Simulation summary

[r²SCAN] RbScGaF7 in Amm2: average distance between Ga and its 7 nearest neighbours = 2.003 Å